We ran r²SCAN+rVV10 on a shorted capacitor of polar (Pca21) Hf0.5Zr0.5O2 (001) between Ti-ended TiN(111) electrodes (8 cation planes thick, ordered alloy, rock-salt TiN strained to fit the film, abrupt single-domain model, polarization counted from cubic fluorite, polarized from bottom to top, with one added O atom in the bottom electrode, one per 79 Å², neutral cell, planes counted from the interface that the polarization points away from) (remark: not checked against measurements; an electrode reconstructed; the defect may be spread over several sites; the film became distorted at an interface) and found that its average Bader charge of the cations in cation plane 7 is 2.54 e and its average Bader charge of the cations in cation plane 8 is 1.96 e. When polar o-Hf0.5Zr0.5O2(001) (space group Pca2_1) between HfN(001) electrodes in short circuit (t = 8 cation planes, cation-ordered alloy, rock-salt HfN strained to lattice-match the film, sharp single-domain model, P measured from the cubic fluorite phase, layers counted from the interface P points away from) is calculated with r²SCAN+rVV10 (remark: not checked against measurements; the film became distorted at an interface), the average Bader charge of the cations in cation plane 7 is 2.66 e and the average Bader charge of the cations in cation plane 8 is 2.39 e. We ran r²SCAN+rVV10 on a shorted capacitor of polar (Pca21) Hf0.5Zr0.5O2 (001) on Ti-ended TiN(111) and under Ta-ended TaN(111) (8 cation planes thick, ordered alloy, rock-salt TiN and rock-salt TaN strained to fit the film, abrupt single-domain model, polarization counted from cubic fluorite, polarized away from the top interface, planes counted from the interface that the polarization points away from) (remark: not checked against measurements; an electrode reconstructed; the film became distorted at an interface) and found that its average Bader charge of the cations in cation plane 7 is 2.54 e and its average Bader charge of the cations in cation plane 8 is 1.96 e. When the Mo/o-Hf0.5Zr0.5O2/Mo stack in short circuit ((001)-oriented Pca2_1 film, (110)-oriented metal) (8 cation planes thick, ordered alloy, bcc Mo strained to fit the film, abrupt single-domain model, polarization counted from cubic fluorite, polarized from bottom to top, with one O vacancy between cation planes 7 and 8 from the bottom, on a site that is threefold in the bulk, one per 79 Å², neutral cell, planes counted from the interface that the polarization points away from) is calculated with r²SCAN+rVV10 (remark: not checked against measurements), the average Bader charge of the cations in cation plane 7 is 2.57 e and the average Bader charge of the cations in cation plane 8 is 2.15 e. We ran r²SCAN+rVV10 on a shorted capacitor of wurtzite Al0.67Sc0.33N (0001) on Pt(111) and under Hf-ended HfN(111) (8 cation planes thick, ordered alloy with zigzag chains of the rarer cation, fcc Pt and rock-salt HfN strained to fit the film, abrupt single-domain model, polarized away from the top interface, planes counted from the interface that the polarization points away from) (remark: not checked against measurements) and found that its average Bader charge of the cations in cation plane 7 is 2.23 e and its average Bader charge of the cations in cation plane 8 is 2.18 e. When a shorted capacitor of wurtzite ZnO (0001) between Cu(111) electrodes (8 cation planes thick, fcc Cu strained to fit the film, abrupt single-domain model, planes counted from the interface that the polarization points away from) is calculated with r²SCAN+rVV10 (remark: not checked against measurements), the average Bader charge of the cations in cation plane 7 is 1.26 e and the average Bader charge of the cations in cation plane 8 is 1.05 e. When a shorted capacitor of wurtzite ZnO (0001) between W-ended WN(0001) electrodes (8 cation planes thick, NiAs-type WN strained to fit the film, single domain, planes counted from the interface that the polarization points away from) is calculated with r²SCAN+rVV10 (remark: not checked against measurements; an interface reacted), the average Bader charge of the cations in cation plane 7 is 1.25 e and the average Bader charge of the cations in cation plane 8 is 0.63 e. We ran r²SCAN+rVV10 on a polar Pca2_1 Hf0.5Zr0.5O2(001) slab between the Ta faces of two TaN(111) electrodes shorted together (8 cation planes thick, ordered alloy, rock-salt TaN strained to fit the film, abrupt single-domain model, polarization counted from cubic fluorite, with 1/2 F added for each outermost cation at its top interface, polarized away from the top interface, planes counted from the interface that the polarization points away from) (remark: not checked against measurements; an electrode reconstructed) and found that its average Bader charge of the cations in cation plane 7 is 2.66 e and its average Bader charge of the cations in cation plane 8 is 2.17 e.